Calculated properties

Within r2SCAN on r2SCAN+rVV10 geometries, a t-HfO$_{2}$ (101) slab in vacuum (P42/nmc, 6 cation layers) (indexed on a 3.6 × 3.6 × 5.2 Å cell, with 2 H2O taken up on each face, doped with 1 Ti for Hf per 45 Å² cell, dopants in the outermost cation layer at the face with the lower vacuum level before doping) (remark: not checked against measurements; includes the doped film's leaving its phase) is found to have a dissolution energy of rutile TiO$_{2}$ with displaced host cations forming monoclinic HfO$_{2}$ of -0.488 eV per Ti.